Simulation summary

Q: What does DFT (r2SCAN) give for VZn5Pt3 (Imm2) (remark: doubtful: the cell and its end members may not have kept one structure)?
A: The energy of mixing ΔE_mix (reference states: VZn8 and VPt8, both in space group I4/mmm) is -338.3 meV per atom.